Computed values

- YMnAu4, (110) film, about 8 Å thick, with Ag for the outermost Au: r2SCAN total magnetic moment per atom 0.7 μ_B/atom
- Ru2Co11NiZn2 in I4/mmm: r2SCAN total magnetic moment per atom 1.4 μ_B/atom
- CoCrS2Br2 in P21/m, 2D slab, 2-layer: r2SCAN+rVV10 total magnetic moment per atom 0.5 μ_B/atom
- CrSCl in P3m1: HLE17 total magnetic moment per atom 1.0 μ_B/atom
- MnRh2Pd6 in C2/m: mBEEF (remark: not the ground state) total magnetic moment per atom 0.5 μ_B/atom
- CuNb2O6(100) surface in P-1, 3.6 Å thick film: HSE06 (remark: not the ground state) total magnetic moment per atom 0.1 μ_B/atom
- hexagonal Ni3In(10-10) surface, 9.1 Å thick film: HSE06 total magnetic moment per atom 0.5 μ_B/atom
- LiCrBr4 in P2/m, 2D slab, 3-layer: r2SCAN total magnetic moment per atom 0.5 μ_B/atom
- Mn2AlO6(10-10) surface in P-31m, 8.1 Å thick film: r2SCAN total magnetic moment per atom 0.6 μ_B/atom
- Fe3CoPd4Mn4Ni4 in P2/m: PBEsol (remark: doubtful) total magnetic moment per atom 0.6 μ_B/atom
- Pd2AgCu3, (101)-cut slab, ~8 Å thick ({310} of the parent cubic lattice), outermost Cu replaced by Ni: HISS total magnetic moment per atom 0.1 μ_B/atom
- CeCoGe in P4/nmm: BEEF-vdW total magnetic moment per atom 0.4 μ_B/atom
- Co(0001) surface in R-3m, 6.7 Å thick film: LDA total magnetic moment per atom 1.7 μ_B/atom
- NdTeCl in P4/nmm: PBEsol+U+SOC total magnetic moment per atom 1.0 μ_B/atom
- CsCo2S2(101) surface in I4/mmm, 3.6 Å thick film: PBEsol total magnetic moment per atom 0.2 μ_B/atom
- CrAs2(100) surface in C2/m, 11.5 Å thick film: r2SCAN total magnetic moment per atom 0.4 μ_B/atom